When Bi2Ag2CaBa (No. 164) is calculated with r²SCAN+rVV10, the number of electrons in occupied 6p states per Bi atom is 4.6 and the mean energy of the filled bismuth 6p states measured from the Fermi level is -2.59 eV. We ran r²SCAN on PtMoTiHf (No. 216) and found that its number of electrons in occupied 5d states per Pt atom is 8.7 and its mean energy of the filled platinum 5d states measured from the Fermi level is -4.66 eV.